DFT results

According to DFT-r2SCAN, CoSc3O6 in R-3 has a net magnetic moment of 0.00 μB/atom.
At the DFT-r2SCAN level, NaCrTiO4 in Pnma shows a formation energy of -2.75 eV/atom.
At the DFT-HSE06 level, LaAsO4 in I41/a shows an electronic permittivity of 3.53, a lowest optical vibration at Γ of 114 cm⁻¹ and a highest vibration at Γ, with the longitudinal shift of 901 cm⁻¹.
At the DFT-r2SCAN level, the V(Cu)⁰ defect in Zr3CuS in Cmcm shows a change of the net moment by a vacancy of 0.00 μB.